According to RPBE on rescaled r2SCAN geometries, a freestanding NW (wire axis ∥ [100], D = 0.58 nm) of HfSi2 [No. 63] (modeled as a periodic Hf2Si4 cell of 6 atoms) (remark: this method missed its lab check on elements' work functions) has a work function of 3.78 eV. According to RPBE on rescaled r2SCAN geometries, a free-standing (0001) nanofilm (thickness 0.39 nm) of IrAl3 [No. 194] (3 atomic planes, both surfaces truncated at the Al plane 1.32 Å above the next Al/Ir plane) (remark: this method missed its lab check on elements' work functions; run without spin, though it may be magnetic) has a work function of 3.41 eV. According to r²SCAN, a freestanding NW (wire axis ∥ [110], D = 1.35 nm) of CoSi [No. 198] (modeled as a periodic Co42Si42 cell of 84 atoms) (remark: this method missed its lab check on elements' work functions; magnetic here, unlike the bulk, perhaps spuriously) has a work function of 4.57 eV. At the PBEsol on rescaled r2SCAN geometries level, a free-standing (101) nanofilm (thickness 1.65 nm) of Pt2Si [No. 139] (15-atomic-layer slab, Pt-terminated on both sides, unrelaxed spacing of 0.82 Å to the subsurface Si layer) (remark: this method missed its lab check on elements' work functions) shows a work function of 5.04 eV. At the r2SCAN+rVV10 level, an otherwise bare NiSi(010) slab (Pnma, with b the smallest lattice parameter) carrying 14.2 O adatoms per nm² (A = 1.13 nm² per surface cell) (remark: a rebuilt layer, which a real surface needn't reach; the starting surface has a lower form) shows a work function of 5.58 eV and a change in work function from the unmodified surface of 0.79 eV. According to PBEsol on rescaled r2SCAN geometries, a free-standing 1.17 nm thick (110) film of Nb [Im-3m] (5 atomic layers, with 6.4 N atoms/nm² adsorbed in an ordered layer on the top face) (remark: this method missed its lab check on elements' work functions) has a work function (mean of the top and bottom faces) of 4.61 eV. According to r2SCAN+rVV10, initially bare Al(100), after adsorbing 12.6 N per nm² (1.27 nm² cell) (remark: a rebuilt layer, which a real surface needn't reach; this method missed its lab check on level shifts) has a work function of 3.60 eV and a change in work function from the unmodified surface of -0.82 eV. At the rev-vdW-DF2 level, layer of O adatoms on the (100) surface of Ir (lateral cell area: 1.19 nm²) shows a work function (14.3 per nm²) of 7.54 eV, a mean Bader charge per adsorbate (14.3 per nm²) of -0.62 e, a work function (15.9 per nm²) of 7.54 eV and a mean Bader charge per adsorbate (15.9 per nm²) of -0.59 e. According to r2SCAN+rVV10, gold (111) surface, bare before adsorption, with 3.4 × 10¹⁴ O atoms/cm² adsorbed (A = 0.87 nm² per surface cell) (remark: a rebuilt layer, which a real surface needn't reach; this method missed its lab check on level shifts) has a work function of 5.72 eV and a change in work function from the unmodified surface of 0.45 eV. At the RPBE on rescaled r2SCAN geometries level, a freestanding NW (wire axis ∥ [2-1-10], D = 0.76 nm) of Al3Pt2 [No. 164] (modeled as a periodic Al7Pt5 cell of 12 atoms) (remark: this method missed its lab check on elements' work functions) shows a work function of 4.27 eV. At the rev-vdW-DF2//r2SCAN+rVV10 level, rhodium (111) surface, bare before adsorption, with 24.1 × 10¹⁴ O atoms/cm² adsorbed (A = 0.75 nm² per surface cell) (remark: a rebuilt layer, which a real surface needn't reach; r2SCAN+rVV10 missed its lab check on level shifts; r2SCAN+rVV10's magnetism here may be an artefact) shows a work function of 5.86 eV and a change in work function from the unmodified surface of 0.42 eV. At the rev-vdW-DF2 level, an adlayer of CO on Al/Cu-terminated η2-CuAl(001) (axes b < c < a) (1.23 nm² cell) shows a work function (0.8 per nm²) of 4.16 eV, a mean Bader charge per adsorbate (0.8 per nm²) of -0.43 e, a work function (4.1 per nm²) of 4.44 eV, a mean Bader charge per adsorbate (4.1 per nm²) of -0.35 e, a work function (5.7 per nm²) of 4.46 eV and a mean Bader charge per adsorbate (5.7 per nm²) of -0.35 e. According to RPBE on rescaled r2SCAN geometries, a free-standing (001) nanofilm (thickness 2.95 nm) of NbAs [No. 109] (20-atomic-layer slab, asymmetrically terminated, topmost layer Nb) (remark: this method missed its lab check on elements' work functions) has a work function (mean of the top and bottom faces) of 4.26 eV. According to rev-vdW-DF2, an adlayer of ZrCp on Al-terminated D023-ZrAl3(110) (lateral cell area: 1.47 nm²) (remark: a forced packing, past saturation) has a work function (4.8 per nm²) of 3.28 eV, a mean Bader charge per adsorbate (4.8 per nm²) of 0.39 e, a work function (5.4 per nm²) of 3.12 eV and a mean Bader charge per adsorbate (5.4 per nm²) of 0.30 e. At the rev-vdW-DF2//r2SCAN+rVV10 level, ZrN(100) from a bare start, with 4.8 N per nm² substituted, each by 3 Cl (A = 0.84 nm² per surface cell) (remark: a rebuilt layer, which a real surface needn't reach) shows a work function of 4.96 eV and a change in work function from the unmodified surface of 2.24 eV. According to RPBE on rescaled r2SCAN geometries, a free-standing (0001) nanofilm (thickness 1.86 nm) of Ti [No. 194] (8-atomic-layer-thick film) (remark: this method missed its lab check on elements' work functions) has a work function of 3.98 eV. According to RPBE//r2SCAN+rVV10, tungsten (110) surface, bare before adsorption, with 7.1 × 10¹⁴ S atoms/cm² adsorbed (A = 0.85 nm² per surface cell) (remark: r2SCAN+rVV10 missed its lab check on level shifts) has a work function of 4.72 eV and a change in work function from the unmodified surface of 0.08 eV. According to PBEsol on rescaled r2SCAN geometries, a free-standing (101) nanofilm (thickness 1.26 nm) of Al3Ru2 [No. 139] (21-layer slab, Al-terminated on both sides, outermost Al–Al interlayer spacing 0.58 Å before relaxation) (remark: this method missed its lab check on elements' work functions) has a work function of 4.02 eV. According to PBEsol on rescaled r2SCAN geometries, a freestanding NW (wire axis ∥ [110], D = 0.77 nm) of Al2Au [No. 225] (modeled as a periodic Al7Au4 cell of 11 atoms) (remark: this method missed its lab check on elements' work functions) has a work function of 4.27 eV. According to PBEsol on rescaled r2SCAN geometries, a free-standing 0.95 nm diameter [001] nanowire of TiSi2 [Cmcm] (18 atoms per repeat, as Ti6Si12) (remark: this method missed its lab check on elements' work functions) has a work function of 4.27 eV. According to PBEsol on rescaled r2SCAN geometries, a freestanding NW (wire axis ∥ [100], D = 0.81 nm) of HfAl3 [No. 139] (tI8 D0₂₂ lattice, 12 atoms per period along the axis, as Al9Hf3) (remark: this method missed its lab check on elements' work functions) has a work function of 3.92 eV. At the PBEsol on rescaled r2SCAN geometries level, a free-standing 1.83 nm diameter [110] nanowire of RuAl [Pm-3m] (84 atoms per repeat, as Al42Ru42) (remark: this method missed its lab check on elements' work functions) shows a work function of 4.43 eV. According to GGA-PBEsol, a free-standing (0001) nanofilm (thickness 1.19 nm) of Co [No. 194] (6 atomic layers thick, top surface covered by an ordered hydrogen overlayer at 9.6 atoms nm⁻²) (remark: this method missed its lab check on elements' work functions) has a work function (mean of the top and bottom faces) of 5.08 eV. At the r²SCAN level, a free-standing (0001) nanofilm (thickness 0.71 nm) of WC [No. 187] (5 atomic layers, W-terminated on both sides, ordered O adlayer of 6.8 atoms/nm² on the top surface) (remark: this method missed its lab check on elements' work functions) shows a work function (mean of the top and bottom faces) of 5.24 eV. According to RPBE on rescaled r2SCAN geometries, a free-standing (110) nanofilm (thickness 0.84 nm) of ZrSi2 [No. 63] (14-layer slab, Si-terminated on both sides, outermost Si–Si interlayer spacing 0.37 Å before relaxation) (remark: this method missed its lab check on elements' work functions) has a work function of 4.93 eV. At the PBEsol on rescaled r2SCAN geometries level, a freestanding NW (wire axis ∥ [100], D = 0.82 nm) of Al2Pt [No. 225] (modeled as a periodic Al12Pt6 cell of 18 atoms) (remark: this method missed its lab check on elements' work functions) shows a work function of 4.31 eV. At the RPBE on rescaled r2SCAN geometries level, a free-standing (10-10) nanofilm (thickness 1.8 nm) of Al3Ni2 [No. 164] (16 atomic planes thick, aluminum outermost on each side) (remark: this method missed its lab check on elements' work functions) shows a work function of 3.92 eV. At the rev-vdW-DF2 level, adsorbed N(CH3)3 on Al/Cu-terminated θ-CuAl2(101) (lateral cell area: 1.41 nm²) shows a work function (0.7 per nm²) of 3.69 eV, a mean Bader charge per adsorbate (0.7 per nm²) of -0.09 e, a work function (1.4 per nm²) of 3.03 eV, a mean Bader charge per adsorbate (1.4 per nm²) of -0.11 e, a work function (2.1 per nm²) of 2.61 eV and a mean Bader charge per adsorbate (2.1 per nm²) of -0.13 e. According to rev-vdW-DF2//r2SCAN+rVV10, ruthenium (10-10) surface, bare before adsorption, with 13.1 × 10¹⁴ H atoms/cm² adsorbed (A = 0.92 nm² per surface cell) (remark: r2SCAN+rVV10 missed its lab check on level shifts; r2SCAN+rVV10's magnetism here may be an artefact) has a work function of 5.55 eV and a change in work function from the unmodified surface of 0.53 eV. According to r²SCAN, a freestanding NW (wire axis ∥ [110], D = 0.96 nm) of RuSi [No. 221] (modeled as a periodic Ru12Si12 cell of 24 atoms) (remark: this method missed its lab check on elements' work functions) has a work function of 4.44 eV. According to rev-vdW-DF2//r2SCAN+rVV10, palladium (111) surface, bare before adsorption, with 7.6 × 10¹⁴ O atoms/cm² adsorbed (A = 0.79 nm² per surface cell) (remark: a rebuilt layer, which a real surface needn't reach; its electronic state is in doubt; r2SCAN+rVV10 missed its lab check on level shifts; r2SCAN+rVV10's magnetism here may be an artefact) has a work function of 6.19 eV and a change in work function from the unmodified surface of 0.69 eV. According to RPBE on rescaled r2SCAN geometries, a freestanding NW (wire axis ∥ [001], D = 1.06 nm) of TiSi [No. 62] (modeled as a periodic Ti15Si15 cell of 30 atoms) (remark: this method missed its lab check on elements' work functions) has a work function of 4.06 eV.